First-principles data

formula & space group & system & functional & remark & result \\
\hline
cristobalite-like germanium(IV) selenide & I$\bar{4}$2d & palladium atom occupying a germanium lattice site & G0W0@r²SCAN + r²SCAN+rVV10 relaxation energies & less sure for a partly filled d or f shell; not converged with the cell's size; not checked against measurements & transition level above valence band (+1/0) 0.36 eV; transition level above valence band (0/-1) 0.99 eV; transition level above valence band (-1/-2) 1.82 eV \\
BF$_{3}$_ads on platinum (111) & - & - & detailed balance with unit sticking on optB88-vdW//rev-vdW-DF2 & the same calculation in rev-vdW-DF2 missed its lab check on binding energies & log10 of the desorption rate constant in s⁻¹ (200 °C) 12.0; log10 of the desorption rate constant in s⁻¹ (300 °C) 12.3; log10 of the desorption rate constant in s⁻¹ (400 °C) 12.5 \\
α-cristobalite SiO$_{2}$(101) with 4.9 × 10¹⁴ F atoms/cm² & - & one impact of a neutral 50 eV Ar atom, incident along the normal, on a line that passes 0.67 Å from F 0.9 Å above the top and 1.21 Å from Si 0.6 Å below the top, slab at 0 K & r²SCAN molecular dynamics & one trajectory, not a mean & kinetic energy of the atoms that stay (at the run's end, after 340 fs) 11.85 eV; gain in potential energy (at the run's end, after 340 fs) 17.19 eV; energy carried off by the damping that stands for the surrounding solid (at the run's end, after 340 fs) 19.07 eV \\
monoclinic (P21/c) ZrO2 with Eu on 6.25% of the cation sites and compensating vacancies on 1.56% of the O sites & - & stress-free, one quasi-random Zr30Eu2O63 cell & r²SCAN+rVV10 & not checked against measurements & energy relative to the polar Pca21 phase -20.3 meV per formula unit \\
cubic carbon (C) & Fd$\bar{3}$m & gold substitutional, net spin 2 μB at charge +1 and 3 μB at charge 0 & DD-r²SCAN & the spin is unsure & transition level above valence band (+1/0) 1.78 eV; transition level below conduction band (+1/0) 3.80 eV \\
Ni_4/θ-TaN(0001):NH (1 ML, on the next N sites) & - & lowest form found, unreacted with the surface & r²SCAN+rVV10 & this method missed its lab check; rests on an intact structure that is metastable against reacting with the surface; the program warned about an electronic state; the slab's magnetism may be an artefact; an idealized termination & energy to detach one atom as an isolated adatom -0.28 eV \\
cubic aluminium antimonide (AlSb) & F$\bar{4}$3m & Sb primary knock-on atom (PKA), bonded to 4 Al, 144-atom cell at 0 K, kicked about 3° off [111], 68° from pointing at a bonded neighbour, on a line that passes 2.3 Å from the Al atom 4.6 Å ahead, one trajectory after a recoil of 13.1 eV & r²SCAN molecular dynamics & - & distance of the struck atom from its site (at 863.64 fs) 5.54 Å \\
a shorted capacitor of wurtzite AlN (0001) between Ti-ended TiN(111) electrodes & - & 8 cation planes thick, rock-salt TiN strained to fit the film, abrupt single-domain model, with 2/3 N added for each outermost cation at its top interface, polarized toward the top interface, at the interface that the polarization points toward & r²SCAN+rVV10 & not checked against measurements & areal density of contacts from the film's N to the electrode's Ti 24.0 per nm²; shortest length of contacts from the film's N to the electrode's Ti 2.01 Å; mean length of contacts from the film's N to the electrode's Ti 2.01 Å; areal density of contacts from the film's Al to the electrode's Ti 8.0 per nm²; shortest length of contacts from the film's Al to the electrode's Ti 3.37 Å; mean length of contacts from the film's Al to the electrode's Ti 3.37 Å \\